{"compound": "hydroxyl-covered (0001) face of alpha-Al2O3 bearing 15.3 bridged OH groups per square nanometre", "system": "Si atom (bonded to 3 Cl and Si, and to O of the surface) of intact adsorbed Si2Cl6, coverage 0.73 per nm²", "method": "r2SCAN+rVV10", "remark": "partly dissociated, with a bond stretched by over 18%; a bond of the surface opens", "d_min(Si–Cl) [Å]": 2.11, "longest Si–Cl bond length [Å]": 2.45, "length of the Si–Si bond [Å]": 2.36, "Si–O bond length to the surface [Å]": 1.61, "height above the topmost non-hydrogen atom of the adsorbate-free surface [Å]": 2.1}
{"compound": "bare TiSi2 (001) substrate (C54 phase)", "system": "Si atom (in Cl3Si; bonded to 3 Cl, and to Si of the surface) of reacted SiCl4 (split into Cl3Si (on Si and Ti) and Cl (on Ti)), coverage 0.64 per nm²", "method": "r2SCAN+rVV10", "remark": "the thin slab distorts; the surface is metastable, as it has a lower form; other products may be lower", "d_min(Si–Cl) [Å]": 2.05, "longest Si–Cl bond length [Å]": 2.15, "Si–Si bond distance to the substrate surface [Å]": 2.29, "height above the topmost non-hydrogen atom of the adsorbate-free surface [Å]": 2.3}
{"compound": "bare NiSi(010), in the setting Pnma, whose b is the shortest axis", "system": "Si atom (in Cl3Si; bonded to 3 Cl, and to Si of the surface) of reacted SiCl4 (split into Cl3Si (on Ni and Si) and Cl (on Si)), coverage 0.89 per nm²", "method": "r2SCAN+rVV10", "remark": "the thin slab distorts; the surface is metastable, as it has a lower form; other products may be lower", "d_min(Si–Cl) [Å]": 2.04, "longest Si–Cl bond length [Å]": 2.12, "Si–Si bond distance to the substrate surface [Å]": 2.34, "height above the topmost non-hydrogen atom of the adsorbate-free surface [Å]": 2.2}
{"compound": "amorphous SiO2 with 4.1 OH per nm²", "system": "Si atom (bonded to 2 Cl, and to O of the surface) of intact adsorbed SiCl2, coverage 0.69 per nm²", "method": "r2SCAN+rVV10", "remark": "one small patch, and a learned potential made the glass; the surface is metastable, as it has a lower form; at best metastable, as a reacted form is lower", "d_min(Si–Cl) [Å]": 2.16, "longest Si–Cl bond length [Å]": 2.21, "Si–O bond length to the surface [Å]": 1.91, "height above the topmost non-hydrogen atom of the adsorbate-free surface [Å]": 1.7}
{"compound": "clean RuAl(110) slab", "system": "Si atom (bonded to 4 Cl) of intact adsorbed SiCl4, coverage 1.00 per nm²", "method": "r2SCAN+rVV10", "remark": "at best metastable, as a reacted form is lower", "d_min(Si–Cl) [Å]": 2.01, "longest Si–Cl bond length [Å]": 2.05, "height above the topmost non-hydrogen atom of the adsorbate-free surface [Å]": 3.6}
{"compound": "bare Ir(111)", "system": "Si atom (in Cl2Si; bonded to 2 Cl, and to 3 Ir of the surface) of reacted Si2Cl6 (split into Cl2Si (on Ir), Cl3Si (on Ir) and Cl (on Ir)), coverage 0.98 per nm²", "method": "r2SCAN+rVV10", "remark": "other products may be lower", "d_min(Si–Cl) [Å]": 2.04, "longest Si–Cl bond length [Å]": 2.16, "distance from Si to the nearest surface Ir atom [Å]": 2.30, "d_max(Si–Ir_surf) [Å]": 2.87, "height above the topmost non-hydrogen atom of the adsorbate-free surface [Å]": 1.9}
{"compound": "clean TiN(100) slab", "system": "Si atom (bonded to 3 Cl, and to N of the surface) of intact adsorbed Si2Cl6, coverage 0.86 per nm²", "method": "r2SCAN+rVV10", "remark": "partly dissociated, with a bond stretched by over 18%", "d_min(Si–Cl) [Å]": 2.36, "longest Si–Cl bond length [Å]": 2.47, "Si–N bond length to the surface [Å]": 1.84, "height above the topmost non-hydrogen atom of the adsorbate-free surface [Å]": 2.1}
{"compound": "bare (-111) surface of monoclinic HfO2", "system": "Si atom (bonded to 4 Cl, and to O of the surface) of intact adsorbed SiCl4, coverage 0.76 per nm²", "method": "r2SCAN+rVV10", "remark": "at best metastable, as a reacted form is lower", "d_min(Si–Cl) [Å]": 2.11, "longest Si–Cl bond length [Å]": 2.21, "Si–O bond length to the surface [Å]": 1.68, "height above the topmost non-hydrogen atom of the adsorbate-free surface [Å]": 1.7}